First-principles data

monoclinic La4AuSe3 (space group P2/c) by r²SCAN+rVV10 → worst-axis ρ_0λ 48.7 ×10⁻¹⁶ Ω m²
orthorhombic Ho2S3 (space group Pnma) by r²SCAN → B/G 1.85, longitudinal speed of sound 4.74 km s⁻¹, shear wave velocity 2.66 km s⁻¹, Debye-averaged speed of sound 2.96 km s⁻¹, Θ_D 318 K, theoretical minimum κ_L 0.73 W/(m·K)
orthorhombic Sr3LaCu2O8 (space group Amm2) by r²SCAN → ΔH_f -2.27 eV atom⁻¹
Ba3VO5 (space group P4/ncc) by r²SCAN+U → principal EFG component V_zz at the V site 6.20 ×10²¹ V/m², electric field gradient asymmetry η at the vanadium nucleus 0.00, magnitude of C_Q(V) 7.79 MHz, highest NQR transition frequency for V 1.67 MHz
orthorhombic Fe13Ga3 (space group Amm2) by r²SCAN → atomic volume 12.1 Å³/atom
orthorhombic CsCuRhF6 (space group Imma) by r²SCAN → elastic stiffness C11 116 GPa, elastic stiffness C12 41.1 GPa, elastic stiffness C13 40.0 GPa, elastic stiffness C22 101 GPa, elastic stiffness C23 35.9 GPa, elastic stiffness C33 72.4 GPa
trigonal Ra3Si6O12N2 (space group P-3) by r²SCAN+SOC → valence-band spin splitting 0.00 meV, VB spin-splitting coefficient α 0.00 eV Å, conduction-band spin splitting 0.00 meV, k-linear conduction-band spin-splitting coefficient 0.00 eV Å
monoclinic Ag2SiS3 (space group C2/c) by r²SCAN → calculated density 4.40 g/cc [measured: Ag2SiS3 (monoclinic, P21/c): density 4.3988 g/cm³ (calculated from X-ray cell)]